Simulation summary

When V_O in TiN(001)/a-HfO2/TiN(001) with 5.2×10¹⁴ cm⁻² extra O (4.2 Å from the electrode's outer plane at interface 1, in the amorphous HfO2, at a site bonded to 4 Hf, 8.6×10¹³ per cm²) is calculated with DFT (r2SCAN) (remark: one site in one model), the electron transfer to the electrode from the defect (QTAIM/Bader), number of electrons is 0.72 and the shortest distance across the vacancy, Hf-Hf is 3.36 Å. We ran rev-vdW-DF2 on AlH(CH3)2 on RuAl(100) with Al termination and an Ru precoverage of 22.3 per nm² (1.07 nm² cell) (remark: a bond is so stretched that an adsorbate may be little more than its pieces; the program warned about an electronic state; an adsorbed state may be short-lived; it may split as it lands; the layer is metastable) and found that its Bader net charge Q_ads is 0.75 e, its ΔΦ (after minus before adsorption) is -0.74 eV and its top harmonic vibrational frequency of the adsorbed species is 3040 cm^-1. We ran HSE06+rVV10 on r2SCAN+rVV10 geometries on single Mo atom on freestanding pristine monolayer PtSe2 in the 1T phase (where it lands, in a periodic sheet of 48 atoms) (remark: the spin state depends on the k-mesh) and found that its HOMO level, with the atom-side vacuum level as zero is -4.67 eV and its LUMO energy referenced to vacuum at the atom-bearing face is -4.07 eV. When octafluorocyclobutane adsorbed on Si0.5Ge0.5(100)-(2×1), with one H on each dimer atom (coverage 0.82 per nm², intact) is calculated with r2SCAN+rVV10 (remark: not checked against measurements; one random arrangement of the alloy), the energy of adsorption, negative when adsorption is favorable is -0.31 eV. When SiClI2 on Si-terminated NiSi2(111) is calculated with r2SCAN+rVV10//rev-vdW-DF2 (remark: the same calculation in rev-vdW-DF2 missed its lab check), the formation energy with HCl(g), SiH4(g), HI(g) and H2(g) as reference species is -3.47 eV. We ran DFT-PBEsol on orthorhombic PtSi (remark: not checked against measurements; the lattice has imaginary phonons at 295 K in one or more functionals) and found that its G/A (ballistic) across (111) is 0.447 ×10¹⁵ S/m² and its average Sharvin conductance per unit area over all plane orientations is 0.437 ×10¹⁵ S/m². We ran hybrid DFT (HSE06) on OH-for-S substitution in a free-standing octahedral (1T) HfS2 monolayer (remark: a shallow level, mostly set by the cell's size; depends on the cell's size; such values missed their lab check) and found that its donor level (+/0) above Ev is 1.93 eV, its donor ionization energy (+/0) is 0.25 eV and its position of the +1/0 defect transition level relative to E_vac is -5.13 eV. We ran r2SCAN with a full core hole on an O atom (neighbours Ga at 1.96 Å (which has 4 O), Zn at 2.04 Å (4 O), Zn at 2.05 Å (4 O), In at 2.12 Å (5 O); 2.32 Å from the defect) at an O vacancy (charge +2; the missing O was bonded to 2 In and 1 Zn; nearest metals Zn at 2.0 Å, In at 2.5 Å, In at 2.6 Å, Zn at 2.8 Å and Zn at 3.0 Å) in a-InGaZnO4 (cooling rate 270 K/ps) (1 eV broadening, energy scale calibrated to ZnO's measured peak) (remark: not checked against measurements; a learned potential made the glass; includes a lasting rearrangement of the glass) and found that its X-ray absorption cross section at the single peak of the oxygen K edge is 1.17 Mb. We ran ωB97M-V//ωB97X-D3(BJ) on the gas-phase dissociative electron attachment e⁻ + MoCp2Cl2 → MoCp2Cl⁻ + Cl (remark: not checked against measurements) and found that its thermochemical onset at 0 K is 1.79 eV. When splitting of CH2C(C)CH2* into co-products CH2CC* and CH2* on the (10-11) face of ruthenium is calculated with rev-vdW-DF2, the breaking C–C bond length in the transition state is 1.99 Å, the magnitude of the imaginary frequency at the transition state in the rigid-slab approximation is 434 cm^-1, the net Bader charge of the adsorbate at the transition state is -0.99 e and the E_ZPE(TS) − E_ZPE(IS) is -0.12 eV. We ran RPBE on the fcc Rh(111) / 4 atomic planes of hcp Re(0001) / fcc Rh(111) junction (listed from the bottom up, strained by up to 1.7%, close-packed rows parallel, the two leads aligned) (remark: the same calculation in r2SCAN missed its lab check; an idealized interface; a lower structure may exist) and found that its Dupré work of adhesion of the Re/upper Rh interface is 4.83 J/m2. When the gas-phase dissociation Me2NNH2⁺ → NMe2 + NH2⁺ (parent molecule: 1,1-dimethylhydrazine) is calculated with ωB97M-V//ωB97X-D3(BJ) (remark: not checked against measurements), the E_diss at 0 K is 6.53 eV. When a 6-atom Cu cluster on the bare AlN(10-10) surface (unreacted with the surface) is calculated with r2SCAN+rVV10 (remark: this method missed its lab check; the flat form isn't level), the energy of the heaped or upright form less the flat-lying form is 0.20 eV. When a free-standing (001) film of 6 cation layers cut from polar orthorhombic (Pca21) ZrO2 (polar axis c, 1×2 cell, with 1 × (F⁻ added on the positive face and O replaced by F on the negative face) per 53 Å² cell) is calculated with one-shot HSE06 on r2SCAN+rVV10 orbitals and geometries (remark: not checked against measurements; the k-mesh can miss a band edge), the electron affinity (EA) based on the bulk conduction band edge, on the face with positive polarisation charge is 3.37 eV and the EA (bulk band edge, negative polar face) is 2.91 eV. When an isolated neutral B–Al atom pair (lowest electronic state found, head-on collision, by centre-of-mass energy) is calculated with scalar-relativistic PBE0 (remark: not checked against measurements), the r_min(E = 1000 eV) is 0.2588 Å and the r_min(E = 3000 eV) is 0.1388 Å. When the reaction Ru(tmm)(CO)3 → Ru(tmm)(CO)2* + CO* (Ru(tmm)(CO)3 = tricarbonyl(trimethylenemethane)ruthenium) at a full inhibitor layer of hexafluoroacetylacetone (enol) (bound by Hhfac → C5HO2F6* + ½ H2; 2.7 per nm²) on clean copper (111) surface (1.48 nm² cell) is calculated with optB88-vdW//r2SCAN+rVV10 (remark: not checked against measurements; a product has no bond to the surface, and might desorb; the inhibitors move aside, over an unknown barrier), the ΔE_rxn (separated reactants → adsorbed products) is 0.76 eV. When Li4Ba3Bi4 in Immm (r2SCAN structure, axes a < b < c) is calculated with r2SCAN + SOC + Boltzmann transport with a constant mean free path (remark: not checked against measurements; without dispersion, so weakly bound layers or chains may lie too far apart), the [ρ(B) − ρ(0)]/ρ(0) (orbital, B ⊥ J, mean of three axes, Bλ = 100 T nm) is 2.2 %, the [ρ(B) − ρ(0)]/ρ(0) (orbital, B ⊥ J, mean of three axes, Bλ = 1000 T nm) is 100 %, the orbital magnetoresistance with field parallel to current (average of three axes, B times mean free path = 100 T nm) is 0.49 % and the orbital magnetoresistance with field parallel to current (average of three axes, B times mean free path = 1000 T nm) is 7.4 %. We ran DD-r2SCAN on an oxygen-on-nitrogen substitution complexed with an oxygen-on-nitrogen substitution (O_N–O_N) in β-Si3N4 in P6_3/m (in its lowest form at each charge) (remark: the pair may not be bound; not checked against measurements) and found that its relaxation volume for q = +2, EF at the VBM is -2.3 Å3, its relaxation volume ΔV_rel of the +2 charge state, Fermi energy at the conduction band edge is 2.2 Å3, its gradient of formation energy against tensile biaxial strain, (001) plane, charge +2, p-type limit (EF at VBM) is 70 meV/% and its ∂E_form/∂ε for [100] uniaxial loading with free lateral relaxation, tensile strain positive, charge +2, Fermi energy at the VBM is 20 meV/%. When Dy-substituted polar orthorhombic Hf0.5Zr0.5O2 with Dy on 6.25% of cation sites and 1.56% of the O sites vacant to compensate it (stress-free, one quasi-random Hf15Zr15Dy2O63 cell, single domain, axis 1 the long one and 3 along the polarization as counted from fluorite) is calculated with DFT (r2SCAN) (remark: not checked against measurements), the piezoelectric tensor element e33 is -1.28 C/m², the piezoelectric tensor element e31 is -1.56 C/m², the piezoelectric tensor element e32 is -1.58 C/m², the piezoelectric tensor element e15 is -0.25 C/m² and the piezoelectric tensor element e24 is 0.65 C/m². When one H2O molecule in borophosphosilicate glass (BPSG) with 3 B and 2 P atoms per 14 Si atoms (Si28B6P4O75 cell) (at one cell's bottleneck, in a ring of 5 Si, 1 B, 1 P and 7 O atoms, centred 2.12 Å from the nearest atom of the undisturbed glass, closest contact H to O 1.91 Å) is calculated with transition-state theory on r2SCAN+rVV10 (remark: not checked against measurements; the glass is a bond-switching model; may hold only below about 10^2 Pa; a lower path may be missing; uncertain by an order of magnitude or more; a real film may be far more permeable), the log₁₀[P/(mol m⁻¹ s⁻¹ Pa⁻¹)] (that cell, dilute gas, 25 °C) is -16.8. When O vacancy with added H near the amorphous HfO2/amorphous InGaZnO4 interface (1.1 Å into the amorphous HfO2 from interface 1) is calculated with hybrid DFT (HSE06) (remark: one site in one model; a nearby site is lower; a lower state of another sort isn't counted; a lower structure may be missing; the passivant doesn't stay bonded at the defect; binding against interstitial H probably comes from the glass's unlike sites, not an attraction; includes a wider rearrangement of the stack; not checked against measurements), the Eb(H) referenced to H interstitial 5.6 Å inside a-HfO2, bound > 0, EF = midgap of a-InGaZnO4 is 2.29 eV. When a Pca2_1 HfO2 (100) slab in vacuum (6 cation layers) (polar axis c, at +3% biaxial strain, bare) is calculated with r2SCAN+rVV10 (remark: the same calculation in HSE06 missed its lab check; it may have no barrier to the lower form; only metastable; the k-mesh can miss a band edge), the E_vac − E_VBM(bulk) averaged over both surfaces is 7.74 eV. When CH3Cl adsorbed on Si/Ti-terminated Ti5Si3(0001) is calculated with r2SCAN+rVV10//rev-vdW-DF2 (remark: the same calculation in rev-vdW-DF2 missed its lab check on binding energies; run without spin, with rev-vdW-DF2's change with spin added; the program warned about an electronic state; some starts fell apart, so it may be short-lived), the harmonic-oscillator adsorption free energy at 10 Pa, 200 °C is 0.29 eV, the harmonic-oscillator adsorption free energy at 10 Pa, 300 °C is 0.51 eV and the harmonic-oscillator adsorption free energy at 10 Pa, 400 °C is 0.72 eV. We ran DLPNO-CCSD(T)/CBS//B3LYP-D4 plus ωB97M-V/SMD solvation on the breaking of the silicon-silicon bond in SiH2(OH)-SiH3 (a molecular model of silicon) by the HF2⁻ ion in water (3 further explicit waters, etchant at 1 mol/L, associative path) (remark: this method missed its lab check) and found that its Gibbs energy ΔG of the post-reactive complex relative to the reactants at infinite separation (25 °C) is -108.6 kJ mol⁻¹. When an O atom (bonded to 1 In and 2 Ga; 3.79 Å from the defect) at interstitial H (charge -1; as a hydroxyl; nearest metals Ga at 2.5 Å, In at 2.7 Å, Ga at 2.8 Å, In at 3.1 Å and Ga at 3.3 Å) in a-In-Ga-O (cation ratio In:Ga = 1:1) is calculated with LAK on r2SCAN geometries (remark: such values missed their lab check; a learned potential made the glass; it may ionize in a larger cell; metals trap two of the electrons, and in HSE06 such forms are almost never as stable as charge +1; includes a lasting rearrangement of the glass), the oxygen-17 quadrupolar coupling C_Q is 3.94 MHz. We ran transition-state theory on HSE06-D3(BJ)//r2SCAN+rVV10 on SiHCl3 adsorbed on Si(100)-(2×1), with one Cl on each dimer atom (1.18 nm² cell, gas at 10 Pa) (remark: not checked against measurements) and found that its log10 of the equilibrium site occupancy (fraction of sites) by the intact molecule at 250 °C, neglecting reactions is -9.4. We ran r2SCAN+rVV10 on a single Mg adatom on suspended graphene containing a triple vacancy (remark: not checked against measurements; leaving the opening costs more) and found that its ΔE‡ for passage through the sheet, relative to the landing site is 0.19 eV. We ran rev-vdW-DF2 on the reaction AlH2F* → AlHF* + H* on Al-terminated Al3Ti(110) (remark: this method puts whole depositions too far uphill) and found that its ΔEr (each adsorbed species calculated separately) is 0.03 eV. When an ordered monolayer of the alkyne C14H26 (R-C≡CH → RCC* + ½ H2, R = dodecyl) on bare Mo(110) substrate (3.58 molecules per nm², 1 per cell) is calculated with rev-vdW-DF2 (remark: this kind of calculation missed its lab check), the ML thickness (top atom of uncoated substrate to top atom of film, leaving out H) is 12.0 Å. We ran DFT (r2SCAN) on C-alloyed polar Pca2₁ Hf0.5Zr0.5O2 with C on 3.12% of cation sites (stress-free, one quasi-random Zr16Hf15CO64 cell, uniform polarization reversal with oxygen crossing the cation planes, through Pbcm) (remark: the same calculation in r2SCAN+rVV10 missed its lab check; real films switch at far lower fields) and found that its Ec,int from the path's maximum slope, forward direction is 21.4 MV/cm and its backward intrinsic coercive field (maximum-slope estimate from the switching path) is 31.7 MV/cm. When a shorted capacitor of tetragonal (P4mm) PbTiO3 (001) between Pt(001) electrodes (17 cation planes thick, ending in PbO, at -2% biaxial strain, fcc Pt strained to fit the film, abrupt single-domain model) is calculated with PBEsol on r2SCAN+rVV10 geometries (remark: the same calculation in r2SCAN+rVV10 missed its lab check; includes any change in the interface's bonding), the electron barrier change ΔΦn upon polarization switching (away from the electrode minus toward it) is 0.59 eV. When dissociative electron attachment to gas-phase InClBr yielding Br⁻ and InCl is calculated with B2GP-PLYP-D3(BJ)//ωB97X-D3(BJ) (remark: not checked against measurements), the thermochemical onset at 0 K is -1.90 eV.